diffusion of the pair of substitutional S and a vacancy on Ni sites along the coincidence interface of NiAl(110) with two sheets of graphene, matched at 9:20 surface cells, rotated by 30°, graphene strained by 0.8% and -1.2% by rev-vdW-DF2 (remark: the same calculation in r2SCAN missed its lab check; an idealized interface) => migration barrier E_m, [001] direction 1.74 eV
cubic AlOs in Pm-3m, Sb diffusing by the vacancy mechanism, Os-site substitutional–vacancy pair, vacancy also on the Os site by RPBE on r2SCAN geometries (remark: not checked against measurements; an upper bound; activation energies built on it missed their lab check) => migration energy for three-dimensional diffusion 2.97 eV, peak energy of the highest impurity–vacancy exchange step, measured from the most strongly bound impurity–vacancy pair 1.30 eV
CH2OH adsorbate on Ru(0001) predosed with 1.3 hfac per square nanometre, 1.59 nm² cell, hfac: hexafluoroacetylacetonate by rev-vdW-DF2 => net atoms-in-molecules (AIM) charge of the adsorbate -0.16 e, adsorption-induced work function change -0.20 eV, maximum harmonic vibrational wavenumber of the adsorbate 3347 cm^-1
TaF5 adsorbed on Si-terminated TaSi2(10-12) precovered with 6.5 CH3 per nm², 1.53 nm² cell by optB88-vdW//rev-vdW-DF2 (remark: a rough estimate, and no saddle) => E_pen through the adlayer (relative to the gas phase) 0.41 eV
AlCl3 adsorbed on Al-terminated θ-CuAl2(001) precovered with 1.1 iPr-amd per nm², 1.83 nm² cell, iPr-amd: N,N'-diisopropylacetamidinate by r2SCAN+rVV10//rev-vdW-DF2 (remark: the same calculation in rev-vdW-DF2 missed its lab check on clean surfaces) => E_ads (negative if bound) -2.09 eV
amorphous In-Zn oxide (In:Zn = 1:2), O atom (bonded to 2 In and 2 Zn; 2.75 Å from the defect) at an O vacancy (charge 0; the missing O was bonded to 3 In and 2 Zn; nearest metals Zn at 1.6 Å, In at 1.9 Å, In at 2.4 Å, Zn at 2.4 Å and In at 2.7 Å) by DFT-r2SCAN (remark: such values missed their lab check; a learned potential made the glass; includes a lasting rearrangement of the glass) => ¹⁷O quadrupolar coupling constant C_Q 1.63 MHz, EFG asymmetry parameter η 0.81
clean GaAs(110), surface Ga atom (bonded to 3 As, and to F of the adsorbate; 0.3 Å below the adsorbate-free surface's top heavy atom) beside the adsorbed product of the step WF6 → WF5* + F*, θ = 0.74 nm⁻² by r2SCAN ΔSCF on r2SCAN+rVV10 geometries (remark: its lab check passed, but had no case like this; its calibration, in a metal, may not carry over; the product may have lower forms; less sure, as electrons probably drifted into a level that the hole pulls down) => E_B(Ga 2p3/2) (adsorbate-free surface E_vac = 0, calibrated to one experimental line) 1121.80 eV
α-Co, migration of the In_{Co}–V_{Co} pair, path: the lowest for long-range travel by DFT-PBEsol (remark: a rival form or path lies close; the same calculation in RPBE missed its lab check) => minimum eigenvalue of ΔP_ij = P_ij(saddle) − ⟨P_ij(ground state)⟩, averaged over orientations, P being the elastic dipole tensor (positive for expansion) -2.7 eV, intermediate principal component of the activation elastic dipole, saddle point minus orientation-averaged ground state (positive if it expands the crystal) 4.0 eV, largest eigenvalue of ΔP_ij = P_ij(saddle) − ⟨P_ij(ground state)⟩ averaged over orientations (positive for lattice expansion) 6.6 eV
zinc blende SiC, Zn atom occupying a Si lattice site, 3C polytype, charge -1, spin 1/2, about C3v symmetry, nucleus: Si with 4 C at 1.84 to 1.90 Å, 4.93 Å from the atom with the most spin, mean of 3 alike by r2SCAN on HSE06 geometries (remark: the isotropic part lacks core polarization) => ²⁹Si a_iso -3.16 MHz, anisotropic part b of the silicon-29 hyperfine interaction (where A∥ = a + 2b) -1.47 MHz
a-InGaZnO (In:Ga:Zn = 3:1:1), O atom (bonded to 2 In, 1 Ga and 1 Zn; 2.62 Å from the defect) at an O vacancy (charge +2; the missing O was bonded to 2 In and 2 Zn; nearest metals Zn at 2.2 Å, In at 2.5 Å, Zn at 2.6 Å, In at 2.7 Å and Zn at 3.6 Å) by LAK on r2SCAN geometries (remark: such values missed their lab check; a learned potential made the glass) => ¹⁷O quadrupolar coupling constant C_Q 3.69 MHz
α-cristobalite SiO2(101) surface with 4.9 single silanol groups per nm², band of the rock of CH3 bonded to C (the highest in wavenumber of 5 such; 2 modes per cell) at the reacting site after the step O-SiMe3* + [AlMe2(OiPr)]2 → O-Al2Me3(OiPr)2* + SiMe4 (earlier: SiMe3(NMe2) binds at O-H and loses NMe2 as HNMe2), 1.6 nm² per periodic cell by DFT-PBEsol (remark: not checked against measurements; the product may have lower forms) => out-of-plane IR intensity per cell 2.0 km/mol
the gas-phase dissociative ionization e⁻ + Hf(NMe2)3(OAc) → Hf(NMe2)2(OAc) + NMe2⁺ (rearranged) + 2 e⁻ by PBE0-D3(BJ)//ωB97X-D3(BJ) (remark: not checked against measurements) => thermodynamic threshold energy at 0 K 9.91 eV
Si-I, substitutional Al impurity neighboring a substitutional Te impurity, charge 0, spin 1/2, about C3v symmetry, nucleus: Si with 4 Si at 2.35 to 2.36 Å, 5.77 Å from the atom with the most spin, mean of 3 alike by DFT-HSE06 (remark: the cell is far too small for this state; the isotropic part lacks core polarization) => ²⁹Si a_iso -21.7 MHz, anisotropic part b of the silicon-29 hyperfine interaction (where A∥ = a + 2b) -0.19 MHz
Si–Si bond breaking by HF attack on SiF3-SiH(SiH3)2 in water (cluster model for Si), with 3 extra explicit water molecules and 1 M etchant, via an associative route by ωB97M-V/SMD//B3LYP-D4 (remark: this method missed its lab check; the change with temperature is unreliable; B3LYP-D4 and ωB97M-V disagree, so the saddle may be misplaced; a lower path may exist) => activation free energy at 80 °C (largest rise from the reactants or any earlier minimum) 92.5 kJ/mol, base-10 logarithm of the per-bond Eyring rate in s⁻¹ at 80 °C and an etchant concentration of 1 mol L⁻¹ -0.8
reaction Ta(NH2)(Cp)* + H* → Ta(NH2)* + CpH* on N-terminated ε-TaN(10-11) by r2SCAN+rVV10//rev-vdW-DF2 (remark: this method puts whole depositions too far uphill) => reaction energy at infinite separation of the adsorbed species 1.34 eV
Zn/Zr co-substituted wurtzite AlN with cation-site fractions of 8.33% Zn and 8.33% Zr, (0001) film under 0% biaxial strain, one quasirandom Al40Zn4Zr4N48 supercell, lowest of the unconstrained polarization-reversal paths found, 48 f.u. reversed by DFT-PBEsol (remark: not checked against measurements) => ferroelectric switching energy barrier 85.7 meV per formula unit
aqueous-phase scission of the tin–oxygen bond in Sn(OH)3-OSn(OH)3 (a molecular model for SnO2) by H2O2 (whose oxygen–oxygen bond stays intact), 3 additional explicit water molecules, 1 M etchant, pathway in which the metal first binds the incoming group by ωB97M-V/C-PCM//B3LYP-D4 (remark: this method missed its lab check; the metal has fewer neighbors than in many solids, so may react far more easily than its film; the metal may hold too few waters; ωB97M-V's barriers on metals are below measured ones; forms with a further bridge, which can be much lower, were left out) => activation free energy at 25 °C (largest rise from the reactants or any earlier minimum) 40.6 kJ/mol, base-10 logarithm of the per-bond Eyring rate in s⁻¹ at 25 °C and an etchant concentration of 1 mol L⁻¹ 5.7
rutile GeO2 (P42/mnm) with Cl at 3.12% of the O positions and a dopant density of 2.2 × 10²¹ /cm³, periodic dopants in the neutral charge state, lattice vectors of the r2SCAN-relaxed undoped host, spin-orbit effects omitted by LAK on r2SCAN geometries (remark: not checked against measurements) => Fermi-surface band velocity as a fraction of the undoped band's, corrected for folding by the dopant superlattice 0.91, band-unfolding weight on the Fermi surface 93 %, Cl character of the band at the Fermi surface 3.1 %, host band weight on the substitution site before doping (at the Fermi surface) 1.4 %
H loss from Ta(CH3)3Cl2* to give Ta(CH2)(CH3)2Cl2* and H* on the Al-terminated (110) facet of Al3Ta already carrying 17.9 Ta adatoms per nm², slab cell with a surface area of 1.4 nm² by harmonic transition-state theory on rev-vdW-DF2 (remark: this method missed its lab check on clean surfaces' barriers; may be too fast, as any rise to the separated fragments isn't counted) => log10 of the reactive sticking probability at 300 °C 0.0
cubic Zn4SeS3 in P-43m, Cr atom occupying a Zn lattice site, ordered alloy by DFT-r2SCAN => number of unpaired electrons per defect of charge +2 2, number of unpaired electrons per defect of charge +1 3, number of unpaired electrons per defect of charge 0 4, number of unpaired electrons per defect of charge -1 5, on-site magnetic moment of Cr in the +2 charge state, integrated over the PAW sphere 2.15 μB, on-site magnetic moment of Cr in the +1 charge state, integrated over the PAW sphere 2.77 μB
hydroxylated monoclinic HfO2(-111), with 2.3 terminal OH, 2.3 bridging OH and 2.3 H2O per nm², surface Hf atom (bonded to 6 O, and to N of the adsorbate; 1.8 Å below the adsorbate-free surface's top heavy atom) beside the adsorbed product of the step O-H* + Ta(NMe2)5 → O-Ta(NMe2)4* + HNMe2, coverage 0.76 per nm² by r2SCAN on r2SCAN+rVV10 geometries (remark: the product may have lower forms) => Hf Bader charge (ground state) 2.64 e, net Bader charge of the core-ionized hafnium atom, core-hole charge included 2.75 e
shorted metal-ferroelectric-metal structure of Pca2_1 ZrO2(111) with Ru(0001) as top and bottom electrodes, 6 cation planes thick, hcp Ru strained to fit the film, abrupt single-domain model, polarization counted from cubic fluorite, with 1/2 O removed and 1/2 F added for each outermost cation at its top interface, polarized away from the top interface by r2SCAN+rVV10 (remark: not checked against measurements) => out-of-plane E-field in the film (negative if depolarizing) 3.1 MV/cm
wurtzite GaN, Cd atom occupying a Ga lattice site neighboring interstitial F, charge -1, spin 1/2, about C1 symmetry, nucleus: Cd with 4 N at 2.15 to 2.52 Å and 1 F at 2.37 Å, part of the defect, 2.52 Å from the atom with the most spin by r2SCAN on HSE06 geometries => spin density integrated over the atom's Voronoi cell 0.023 electrons
a-InZnO (In:Zn = 1:3), H atom (neighbours Zn at 1.67 Å (which has 3 O), Zn at 1.74 Å (2 O); nearest O at 2.88 and 2.91 Å) at an O vacancy holding two H (charge 0; as two H on metals; the missing O was bonded to 4 Zn; nearest metals Zn at 1.7 Å, Zn at 2.0 Å, Zn at 2.5 Å, Zn at 3.1 Å and Zn at 3.4 Å) by HSE06 on r2SCAN geometries (remark: such values missed their lab check, which had only other elements; a learned potential made the glass; includes a lasting rearrangement of the glass) => ²H quadrupole coupling C_Q (eQV_zz/h) 0.046 MHz, EFG asymmetry parameter η 0.85
Nb in Im-3m, Cu on Nb's site at the 1/2⟨111⟩ edge dislocation, Burgers vector 1/2⟨111⟩, line along ⟨112⟩, glide plane (110), one defect per 8.0 Å of line by r2SCAN on PBEsol geometries (remark: this method missed its lab check in other metals) => defect–dislocation binding energy, positive for attraction 0.59 eV
trigonal Ta2N in P-31m, interstitial Na by PBEsol on r2SCAN geometries (remark: not checked against measurements) => solution energy of Na relative to bulk Na 8.73 eV
free h-BN monolayer in vacuum, one impact of a neutral 5 eV F atom, incident along the normal, on a line that passes 0.71 Å from B at the top and 0.73 Å from N at the top, slab at 0 K, at the moment of the greatest force on the projectile by DFT-r2SCAN (remark: not checked against measurements; one trajectory, not a mean) => potential energy U, with U = 0 for the slab at rest and the projectile infinitely far away 2.25 eV
4H-SiC (P63mc) at a substitutional Tl doping level of 7.6×10²⁰/cm³ (1.56% of C lattice sites), charge-neutral periodic doping, hexagonal site bonded to 4 silicon atoms, cell fixed to the undoped r2SCAN lattice, dopant site symmetry 3m, no spin-orbit interaction by TASK on r2SCAN geometries (remark: not checked against measurements; another form is close in energy, and other methods may prefer it) => unfolded valence-band group velocity relative to the undoped host at the one-hole-per-dopant Fermi level 0.93, Bloch spectral weight retained by the unfolded valence band at the level corresponding to one hole per dopant 83 %, fraction of valence-band states on Tl at the Fermi energy set by one hole per dopant 0.4 %, pre-doping valence-band weight on the substituted host atom at the energy reached by one hole per dopant 1.2 %
C2H4 on bare beta-Ga2O3(010), not dissociated, surface concentration 0.73E14 cm-2 by RPBE-D3//r2SCAN+rVV10 (remark: the surface is metastable, as it has a lower form; a bond of the surface opens) => adsorption energy E_ads (negative = exothermic) -1.84 eV
low-density non-crystalline InGaZnO4 (mass density 5.53 g/cm³), O atom (neighbours Zn at 1.92 Å (which has 3 O), In at 2.07 Å (6 O), In at 2.14 Å (4 O); 2.65 Å from the defect) at an O vacancy with one H 2.2 Å away (charge -1; as H on metal; the missing O was bonded to 2 In and 1 Ga; the metals nearest to the vacant site are In at 1.4 Å, In at 1.9 Å, Ga at 2.9 Å, Zn at 3.0 Å and Ga at 3.1 Å) by DFT-r2SCAN (remark: not checked against measurements; a learned potential made the glass; it may ionize in a larger cell; metals trap two of the electrons, and in HSE06 such forms are almost never as stable as charge +1; without the cell's charged background, about 0.2 eV higher per unit of positive charge; with the core hole its sign may differ) => ΔE_B(O 1s, initial state) with respect to the pristine-film O average -0.66 eV, initial-state O 1s core-level binding energy shift relative to the same atom in the defect-free structure -0.67 eV
a-InGaZnO (In:Ga:Zn = 2:1:2), O atom (neighbours Zn at 1.92 Å (which has 4 O), Zn at 1.95 Å (4 O), Zn at 1.96 Å (4 O), In at 2.13 Å (5 O)), quenched, defect-free, sample ID 5 by HSE06 ΔSCF on r2SCAN geometries (remark: not checked against measurements; a learned potential made the glass) => O 1s XPS binding energy shift vs. the mean over O atoms in the defect-free film -0.35 eV
Mo-substitutional Pb in freestanding ML 2H-MoS2 by DFT-HSE06 (remark: a charge is only barely stable; such values missed their lab check) => E(-/2-) - E_VBM 2.12 eV, E_CBM - E(-/2-) 0.10 eV, ε(-1/-2) vs. vacuum -4.25 eV